SevenNet-0+D3(BJ) (machine-learned potential) predicts that C16H4F6P2S2 [P-1] has a Voigt–Reuss–Hill shear modulus of 6.91 GPa, an E_VRH of 18.29 GPa and a Poisson's ratio ν_H in the Hill approximation of 0.323.
EAM (force field) predicts that the Pt-Co-Ni compound Pt3Co3Ni4 [P3m1] has a Voigt–Reuss–Hill shear modulus of 58.73 GPa, an E_VRH of 159.4 GPa, a c11 of 263.0 GPa, a c12 of 165.1 GPa, a c13 of 132.7 GPa and a c33 of 288.6 GPa.
PET-OMAD-S (machine-learned potential) predicts that the Ag-In-Sn compound Ag12In3Sn [Im-3m] has a Voigt–Reuss–Hill shear modulus of 19.37 GPa, an E_VRH of 54.55 GPa, a c11 of 111.6 GPa, a c12 of 91.96 GPa, a c44 of 30.46 GPa and a Poisson's ratio ν_H in the Hill approximation of 0.408.
PET-OMat-S (machine-learned potential) gives the Mg-Y-Pd compound MgYPd [Pnma] a Voigt–Reuss–Hill shear modulus of 16.51 GPa, an E_VRH of 45.80 GPa, a relative energy E_rel (reference: P-62m structure) of 14.02 meV per atom, a Poisson's ratio ν_H in the Hill approximation of 0.387, a polycrystalline longitudinal sound velocity of 4.015 km s⁻¹ and a polycrystalline transverse sound velocity of 1.723 km s⁻¹.
PET-OMAD-S (machine-learned potential) predicts that scandium platinum telluride (Sc6PtTe2) [P-62m] has a Voigt–Reuss–Hill shear modulus of 38.87 GPa, an E_VRH of 99.94 GPa, a c11 of 125.3 GPa, a c12 of 63.90 GPa, a c13 of 55.89 GPa and a c33 of 102.1 GPa.
DFT (LDA) predicts that Cs2RbAgF6 [Fm-3m] (remark: doubtful: the cell is unstable against strain in DFT) has a Voigt–Reuss–Hill shear modulus of 9.41 GPa, an E_VRH of 26.53 GPa, a c11 of 69.78 GPa, a c12 of 38.71 GPa, a c44 of 6.65 GPa and a Poisson's ratio ν_H in the Hill approximation of 0.410.
MEAM (force field) predicts that the Cr-Co compound Cr5Co [Cmmm] has a Voigt–Reuss–Hill shear modulus of 78.17 GPa, an E_VRH of 206.0 GPa, a Poisson's ratio ν_H in the Hill approximation of 0.318, a polycrystalline longitudinal sound velocity of 6.211 km s⁻¹, a polycrystalline transverse sound velocity of 3.210 km s⁻¹ and a θ_D from elastic constants of 472.2 K.
PET-OMAD-S+D3(BJ) (machine-learned potential) gives scandium indium selenide (ScInSe3) [R3m] (on the lattice of YInSe3) a Voigt–Reuss–Hill shear modulus of 14.76 GPa, an E_VRH of 36.17 GPa, a c11 of 64.64 GPa, a c12 of 20.83 GPa, a c13 of 8.58 GPa and a c33 of 22.69 GPa.
MACE-MPA-0 (machine-learned potential) predicts that AsBa2BiHg [Cmc21] has a Voigt–Reuss–Hill shear modulus of 14.02 GPa, an E_VRH of 35.80 GPa, a Poisson's ratio ν_H in the Hill approximation of 0.277, a polycrystalline longitudinal sound velocity of 2.587 km s⁻¹, a polycrystalline transverse sound velocity of 1.438 km s⁻¹ and a θ_D from elastic constants of 142.8 K.
DFT-PBEsol predicts that Cs2TeI6 (cesium hexaiodotellurate(IV)) [Fm-3m] has a Voigt–Reuss–Hill shear modulus of 5.98 GPa, an E_VRH of 15.35 GPa, a c11 of 17.26 GPa, a c12 of 8.99 GPa and a c44 of 7.67 GPa.
PET-OMat-S (machine-learned potential) gives CsBiS2 [R3m] (on the lattice of RbBiS2) a Voigt–Reuss–Hill shear modulus of 21.72 GPa, an E_VRH of 56.45 GPa, a c11 of 69.21 GPa, a c12 of 32.06 GPa, a c13 of 34.25 GPa and a c33 of 84.56 GPa.
PET-OMat-S (machine-learned potential) predicts that the Ni-Co compound Ni2Co7 [Immm] has a Voigt–Reuss–Hill shear modulus of 97.79 GPa, an E_VRH of 246.2 GPa, a Poisson's ratio ν_H in the Hill approximation of 0.259, a polycrystalline longitudinal sound velocity of 5.767 km s⁻¹, a polycrystalline transverse sound velocity of 3.291 km s⁻¹ and a θ_D from elastic constants of 492.2 K.